First-principles data

harmonic transition-state theory on rev-vdW-DF2 gives CH<sub>2</sub>CCH(ads) → CH<sub>2</sub>CC(ads) + H(ads) on the Ir(211) surface (remark: this method missed its lab check on barriers) a log10 of the rate constant of the forward reaction in s⁻¹ at 200 °C of 9.5, a log10 of the rate constant of the forward reaction in s⁻¹ at 300 °C of 10.2, a log10 of the rate constant of the forward reaction in s⁻¹ at 400 °C of 10.7 and a common logarithm of the rate constant of the back reaction in s⁻¹ per site, at 300 °C and unit coverages of 5.4.

DFT (r2SCAN) gives Sc at a (10-12)[1-210] STGB in hcp Ru (substitutional solute on the Ru site, 2.92 atoms nm⁻²) a minimum Sc–Ru separation of 2.63 Å, a Bader partial charge on the Sc solute of 1.54 e and a solute-induced expansion normal to the boundary (relative to the clean boundary) of 0.11 Å.

RPBE-D3//r2SCAN+rVV10 predicts that O<sub>3</sub> on clean GaAs(110) (not dissociated, surface concentration 0.74E14 cm-2) (remark: the same calculation in r2SCAN+rVV10 missed its lab check; at best metastable, as a reacted form is lower in r2SCAN+rVV10; a bond of the surface opens) has an adsorption energy, defined as E(adsorbate/surface) − E(surface) − E(free adsorbate) of -1.82 eV.

DFT (r2SCAN) predicts that cation-codoped polar orthorhombic ZrO<sub>2</sub> containing Y (12.5% of cation sites) and Mo (6.25% of cation sites) (stress-free, single Zr<sub>26</sub>Y<sub>4</sub>Mo<sub>2</sub>O<sub>64</sub> special quasirandom structure, collective polarization reversal through the nonpolar tetragonal intermediate) (remark: not checked against measurements) has a total energy change on polarization reversal with the dopant configuration frozen of -2.8 meV per formula unit and a half of the polarisation reversal 2P_s along the c-axis of 41.7 μC/cm2.